Simulation summary

WC gives Sr_La in lanthanum yttrium oxide [P-6m2] (1 of 6 replaced) (remark: doubtful: it includes the strain energy of another functional's geometry) a substitution energy E_sub of 2.75 eV.
SevenNet-0 (machine-learned potential) gives Mo3B4 [Immm] a formation energy from the elements of -0.54 eV/atom.
r²SCAN+rVV10 gives the Ba2Au (100) surface [I4/mcm] (15.7 Å thick layer) an electronic density of states near the Fermi level (within about 0.2 eV) of 0.971 states/eV per atom.
PBEsol+DMFT predicts that a neutral Co vacancy (8-fold site) in Co5Si3 [P63/mcm] (32-atom cell) has a highest long-lived on-site d-electron moment in the paramagnetic (PM) phase of 0.417 Bohr magnetons and a largest instantaneous d-shell magnetic moment of 1.418 Bohr magnetons.
r²SCAN+rVV10 predicts that ordered SrZnGe0.5Sn0.5 [P-6m2] has an electronic density of states near the Fermi level (within about 0.2 eV) of 0.237 states/eV per atom.
HSE03 gives Sc2Bi2Sb2Te9 [Cm] a theoretical band gap of 0.87 eV.
r²SCAN gives V_Au⁰ (site 1 of 3) in Ba2Au4ZnGe3 [P-4m2] (simulation box of 30 atoms) an electronic density of states near the Fermi level (within about 0.4 eV) of 0.420 states/eV per atom.
r²SCAN+D3(BJ) gives a freestanding sheet of ordered HfSSe0.6Te0.4 [Cm] (layer count 2) an energy of cleavage of 0.34 J/m^2.
MS-PBEl gives Ag substituting for Ru in Ta2RuSi2 [C2/m] (1 in 6) (remark: doubtful: it includes the strain energy of another functional's geometry) a substitution energy E_sub of 3.22 eV.
PET-MAD-S 1.6+D3(BJ) (machine-learned potential) gives the Cd2ZnWO6 (010) surface [P2_1/c] (5.5 Å thick layer) a surface energy σ of 1.00 J/m^2.
r²SCAN gives AcBr2I [Cmcm] a V/N of 34.9 Å^3/atom.
r²SCAN+SOC gives the (110) surface of Au5Ga2Ge2 [C2/m] (10.5 Å film) an electronic density of states near the Fermi level (within about 0.2 eV) of 0.329 states/eV per atom.
rVV10 predicts that Te_Cl in yttrium oxychloride [R-3m] (1 of 8 replaced) has a net spin magnetization integrated over the cell of 1 Bohr magnetons.
r²SCAN gives the ZrOsAs (10-10) surface [P-62m] (22.7 Å thick layer) a mean nearest-neighbor separation of 2.578 angstrom, a geometric slab thickness excluding atomic radii of 21.36 angstrom and a smallest interatomic separation of 2.453 angstrom.
PBEsol predicts that Cu substituting for Co in Zr2Co6B [Fm-3m] (1 in 24) has a substitution energy E_sub of 0.35 eV.
OFR2 predicts that Mg_Ir⁰ (14-fold site) in Mg2Ir5B2As [P4/mbm] (simulation box of 40 atoms) has an electronic density of states near the Fermi level (within about 0.4 eV) of 0.284 states/eV per atom.